Calculated properties

Zr$_2$V$_3$Ru (10$\bar{1}$1) surface (space group P6$_3$/mmc), ZrV termination above Ru and, on the other side, Zr termination above 2 V | r²SCAN | avg. surface energy γ$_s$: 2.53 J m-2 | mean surface stress (f$_{xx}$ + f$_{yy}$)/2 (tension positive): 0.8 N/m
beta-silicon carbide, $\mathrm{Ca_{Si}}$ defect | DD-RSH-CAM | trap level E$_t$ − E$_v$ (-/2-): 2.00 eV | trap depth E$_c$ − E$_t$ (-/2-): 0.46 eV
FeGa$_2$(PO$_4$)$_3$ (10$\bar{1}$) surface (space group C2), O termination above O and GaPO$_2$, from the bulk band edges | r2SCAN+U | electron affinity (EA): 4.9 eV
potassium tetrachloroplatinate(II) (space group P4/mmm), interstitial Cl diffusion, ion charge: -1, path: the easiest | r2SCAN+rVV10 on a learned potential's paths | migration energy: 0.94 eV
zinc-blende boron arsenide, $\mathrm{Be_{B}}$ defect | HSE06 (remark: shallow levels aren't counted) | energetically favoured charge state throughout the gap: -1 e
MoCr$_2$MnAl$_2$ (101) surface (space group P4mm), MoCr termination above 2 Al | r²SCAN | WF: 3.7 eV
AgAlSeS (11$\bar{1}$) surface (space group Cc), Ag termination above S, from the bulk band edges | HSE06 | valence band maximum below the vacuum level: 6.3 eV
Zr(PO$_4$)F (space group C2/c), $\mathrm{O_{F}}$ defect | r2SCAN with HSE06 band edges (remark: further charges may be stable) | trap level E$_t$ − E$_v$ (0/-): 1.51 eV | trap depth E$_c$ − E$_t$ (0/-): 4.63 eV
vanadium(III) sulfide (010) surface (space group P$\bar{1}$), half a plane of VS$_2$ termination above half a plane of VS$_2$ and V$_2$S$_2$ | r²SCAN | V surface-atom displacement along the outward normal, referenced to the slab center: -0.52 Å
diamond-cubic Ge (space group Fd-3m), vacancy of Ge next to interstitial H | HSE06 | pairing energy (isolated defects minus complex) for Fermi energy at the valence band edge: 1.59 eV | pairing energy (isolated defects minus complex) for Fermi energy at mid-gap: 1.93 eV | pairing energy (isolated defects minus complex) for Fermi energy at the conduction band edge: 1.63 eV | pairing energy (isolated defects minus complex) for neutral defects: 2.26 eV
dibarium trisilicate (space group P2$_1$), neutral $\mathrm{V_{O}}$ defect, 2a position, fractional coordinates 0.5, 0.36, 0.71, oxygen-rich environment | r²SCAN | E$_{form}$: 5.5 eV
Mg$_2$TaN$_3$ (space group C2/m), $\mathrm{Cr_{Mg}}$ defect, Wyckoff position 2d (0, 0.5, 0.5) | r2SCAN with HSE06 band edges (remark: further charges may be stable) | number of unpaired electrons in the +4 charge state: 0.00 | number of unpaired electrons in the +3 charge state: 1 | number of unpaired electrons in the +2 charge state: 2 | number of unpaired electrons in the +1 charge state: 3
karrooite (MgTi2O5) (space group Cmcm), (001) surface, ending in O over TiO, from the bulk band edges | r²SCAN | electron affinity (EA): 4.1 eV
CaSi$_3$ (101) surface (space group I4/mmm), half a plane of Si termination above Ca | r²SCAN | surface energy σ: 0.8 J m-2
beta-magnesium pyrovanadate, vanadium self-interstitial | r2SCAN with HSE06 band edges (remark: further charges may be stable) | number of unpaired electrons in the +5 charge state: 0.00 | number of unpaired electrons in the +4 charge state: 1 | number of unpaired electrons in the +3 charge state: 2 | number of unpaired electrons in the +2 charge state: 3
InSiSe$_3$ (space group C2/m), $\mathrm{H_{i}}$ defect | DD-RSH-CAM | trap level E$_t$ − E$_v$ (+/-): 0.87 eV | trap depth E$_c$ − E$_t$ (+/-): 0.57 eV
4M-yttrium fluoroselenide, hole self-trapping | r²SCAN (remark: no self-trapped carrier was found) | energy gain upon self-trapping: 0.00 eV
hexagonal FeInO$_3$ (10$\bar{1}$1) surface (space group P6$_3$/mmc), half a plane of O termination above half a plane of FeO, half a plane of In, half a plane of FeO, half a plane of O and In, from the bulk band edges | r2SCAN+U | electron affinity (EA): 4.3 eV
BaAg$_3$Al$_2$ (100) surface (space group Cmcm), BaAg termination above AgAl and, on the other side, AgAl termination above AgAl | r²SCAN | avg. surface energy γ$_s$: 0.89 J m-2 | mean surface stress (f$_{xx}$ + f$_{yy}$)/2 (tension positive): 0.4 N/m
columbite-type nickel metavanadate (100) surface (space group Pbcn), O termination above V | r2SCAN+U | surface energy σ: 1.1 J m-2
MgCd$_3$Se$_4$ (space group P$\bar{4}$3m), $\mathrm{H_{i}}$ defect | HSE06 | trap level E$_t$ − E$_v$ (+/-): 1.82 eV | trap depth E$_c$ − E$_t$ (+/-): 0.22 eV
BaOs$_2$P$_2$ (101) surface (space group I4/mmm), half a plane of Ba termination above Os | r²SCAN | isotropic surface stress f (tensile positive): 1.1 N/m
Er$_2$Rh$_3$Si (10$\bar{1}$1) surface (space group R$\bar{3}$m), half a plane of Rh termination above Er | r²SCAN | WF: 3.1 eV
CoSc7Cl12 (space group R-3), (10-10) surface, ending in Cl over Cl, half a plane of Sc2Cl2, ScCl, Cl, ScCl and CoSc, from the bulk band edges | HSE06 | electron affinity (EA): 3.6 eV